DFT results

Within r²SCAN+rVV10, NbWSeS₃ in Pm is found to have a shear modulus of 35.4 GPa, a Young's modulus of 87.4 GPa, a Poisson ratio of 0.23, a density of 6.44 g/cm³, a hydrostatic bulk modulus of 40.6 GPa and a universal anisotropy index of 5.5.